First-principles data

Q: What does r2SCAN+rVV10 give for the HfN (100)–1L WSe2 interface?
A: The unrelaxed work of separation is 1.13 J/m², the spacing is 2.95 Å, the work function of the contact is 2.28 eV and the change of vacuum level on adding the sheet is 1.76 eV.

Task: estimate the r2SCAN+rVV10 result for the Sc (10-10)–1L MoTe2 interface.
Answer: unrelaxed work of separation 1.64 J/m², spacing 2.19 Å, work function of the contact 3.70 eV and change of vacuum level on adding the sheet 0.632 eV